Simulation summary

## trigonal Co7Ir2Ru3 in P3m1, No. 156
PET-OMat-S (machine-learned potential) results
remark: without LO-TO splitting
ω_max(Γ): 277 cm-1

## trigonal Lu2MgS3 in P-3m1, No. 164
r2SCAN results
remark: without LO-TO splitting
ω_max(Γ): 351 cm-1